Calculated properties

PBEsol on r2SCAN+rVV10 geometries predicts that a shorted capacitor of polar (Pca21) Hf0.5Zr0.5O2 (001) between W(110) electrodes (8 cation planes thick, ordered alloy, bcc W strained to fit the film, abrupt single-domain model, polarization counted from cubic fluorite, with 1/2 O removed for each outermost cation at its top interface, polarized toward the top interface) (remark: not checked against measurements) has an out-of-plane electric field in the film (negative when opposite to the polarization) of -1.5 MV/cm.